Crystal, Symmetry, Case, Method, Remark, Result
Ge3N4, I-43d, "C substituting for N, 1 in 16", DFT (PBE), -, total magnetization of the cell 1 Bohr magnetons; maximum local spin moment 0.238 Bohr magnetons
AlGaAsSb, No. 25, "substitutional iron on the gallium site (Fe_Ga), doped with 25% iron", DFT (r2SCAN), "doubtful: the moment doesn't fit the electron count, so bands are partly filled on this k-mesh", total magnetization of the cell 3.75 Bohr magnetons; maximum local spin moment 3.318 Bohr magnetons
ScInN2, P3m1, "neutral Sc vacancy, under -2% of biaxial strain in the (0001) plane, 36-atom cell", DFT (PBEsol), doubtful, total magnetization of the cell 1 Bohr magnetons
MgCdSn2O6, R3, "Al substituting for Sn (site 1 of 2), 12.5% Al", DFT (PBEsol), -, total magnetization of the cell 0.999 Bohr magnetons; maximum local spin moment 0.088 Bohr magnetons
InGaSe2, P3m1, "Sn substituting for Ga (site 2 of 4), 8.33% Sn", r2SCAN+D3(BJ), doubtful, total magnetization of the cell 0.250 Bohr magnetons; maximum local spin moment 0.049 Bohr magnetons
VMo3S8, No. 187, "substitutional bromine on the sulfur site (Br_S) (site 2 of 4), doped with 12.5% bromine", DFT (PBEsol), -, total magnetization of the cell 0.000 Bohr magnetons; maximum local spin moment 0.000 Bohr magnetons
GeSi15, No. 8, "neutral silicon vacancy defect (v_Si) (site 14 of 15), 48-atom supercell", DFT (PBE), doubtful, total magnetization of the cell 0.495 Bohr magnetons; maximum local spin moment 0.400 Bohr magnetons
Zn3Cd2S3Te2, No. 160, "substitutional antimony on the tellurium site (Sb_Te) (site 2 of 2), 1/8 substitution", DFT-LDA, "doubtful: the moment doesn't fit the electron count, so bands are partly filled on this k-mesh", total magnetization of the cell 0.556 Bohr magnetons; maximum local spin moment 0.240 Bohr magnetons
α-TiNBr, No. 59, "substitutional sulfur on the bromine site (S_Br), doped with 25% sulfur", revPBE, "doubtful: the moment doesn't fit the electron count, so bands are partly filled on this k-mesh", total magnetization of the cell 0.507 Bohr magnetons; maximum local spin moment 0.190 Bohr magnetons
α-NaFeO2-type HfSrN2, No. 166, "neutral hafnium vacancy defect (v_Hf), 28-atom supercell", DFT (PBEsol), "doubtful: the moment doesn't fit the electron count, so bands are partly filled on this k-mesh", total magnetization of the cell 3.267 Bohr magnetons; maximum local spin moment 0.265 Bohr magnetons
perovskite TaKO3, -, "neutral tantalum vacancy defect (v_Ta), 40-atom supercell", DFT (r2SCAN), -, total magnetization of the cell 5 Bohr magnetons; maximum local spin moment 0.541 Bohr magnetons
chalcopyrite InLiTe2, -, "neutral lithium antisite on the indium site (Li_In), 32-atom supercell", vdW-DF-C09, -, total magnetization of the cell 0.006 Bohr magnetons; maximum local spin moment 0.001 Bohr magnetons
ScInAl2O6, R3, "Hf substituting for Sc, 1 in 4", DFT (PBE), doubtful, total magnetization of the cell 0.405 Bohr magnetons; maximum local spin moment 0.014 Bohr magnetons
Al3GaO6, No. 146, "substitutional germanium on the aluminum site (Ge_Al) (site 2 of 3), 1/12 substitution", DFT (PBE), -, total magnetization of the cell 0.925 Bohr magnetons; maximum local spin moment 0.316 Bohr magnetons
tetragonal WO3, P4/ncc, "V substituting for W, 1 in 8", DFT (PBEsol), doubtful, total magnetization of the cell 0.417 Bohr magnetons; maximum local spin moment 0.055 Bohr magnetons
In3AlS6, No. 146, "substitutional lead on the aluminum site (Pb_Al), 1/4 substitution", PBE+D3(BJ), "doubtful: the moment doesn't fit the electron count, so bands are partly filled on this k-mesh", total magnetization of the cell 0.736 Bohr magnetons; maximum local spin moment 0.102 Bohr magnetons
Ge2SiN4, No. 122, "substitutional indium on the silicon site (In_Si), 1/4 substitution", revPBE, -, total magnetization of the cell 1 Bohr magnetons; maximum local spin moment 0.043 Bohr magnetons
GeSi3O8, No. 5, "substitutional gallium on the silicon site (Ga_Si) (site 1 of 2), 1/6 substitution", DFT (r2SCAN), -, total magnetization of the cell 1 Bohr magnetons; maximum local spin moment 0.168 Bohr magnetons
Al4Te2SeS, No. 156, "substitutional zinc on the aluminum site (Zn_Al) (site 2 of 4), 1/16 substitution", HSE06+D3(BJ), doubtful, total magnetization of the cell 0.500 Bohr magnetons; maximum local spin moment 0.040 Bohr magnetons
InAlAsSb, P3m1, "Pb substituting for In, 1 in 9", DFT (PBEsol), doubtful, total magnetization of the cell 0.196 Bohr magnetons; maximum local spin moment 0.015 Bohr magnetons
4H-CdI2, -, "substitutional selenium on the iodine site (Se_I) (site 1 of 2), 1/16 substitution", r2SCAN+D4, doubtful, total magnetization of the cell 1 Bohr magnetons
Ga9In3Te2SeS9, No. 157, "neutral gallium antisite on the sulfur site (Ga_S) (site 2 of 4), 24-atom supercell", vdW-DF-cx, "doubtful: the moment doesn't fit the electron count, so bands are partly filled on this k-mesh", total magnetization of the cell 0.835 Bohr magnetons; maximum local spin moment 0.223 Bohr magnetons
zincblende GeC, -, "neutral carbon vacancy defect (v_C), 32-atom supercell", DFT (PBEsol), "doubtful: the moment doesn't fit the electron count, so bands are partly filled on this k-mesh", total magnetization of the cell 0.667 Bohr magnetons; maximum local spin moment 0.032 Bohr magnetons
cubic AlN, No. 216, "substitutional germanium on the aluminum site (Ge_Al), 1/27 substitution", DFT (r2SCAN), doubtful, total magnetization of the cell 0.407 Bohr magnetons; maximum local spin moment 0.010 Bohr magnetons